{"formula": "O/W(110) at a coverage of 3.5 atoms/nm²", "case": "recoil ejection of W from the surface, 0 K, 0.85 nm² cell, one trajectory: W kicked outward along the normal with 12.17 eV, 10 W-W and 1 W-O bonds to the surface, 1.15 Å below the topmost atom", "xc": "r2SCAN molecular dynamics", "kinetic energy of the W along the normal (at 155.31 fs) [eV]": 1.07, "kinetic energy of the W along the normal (at 209.31 fs) [eV]": 0.65, "kinetic energy of the W along the normal (at 275.31 fs) [eV]": 0.47}